First-principles data

MACE-MPA-0 (machine-learned potential) predicts that FeTa₆Sb₂ (P6̄2m, No. 189) has a bulk modulus of 212 GPa.
HSE12s predicts that Ag2AlGaO4 (R-3m) has a bulk modulus of 171 GPa.
PET-OMat-S (machine-learned potential) predicts that ZnMn₅ (Cmmm, No. 65) (on the lattice of Mn5Al) has a bulk modulus of 108 GPa.
PET-OMat-S (machine-learned potential) predicts that SnPd₄Pt₃ (C2/m, No. 12) has a bulk modulus of 183 GPa.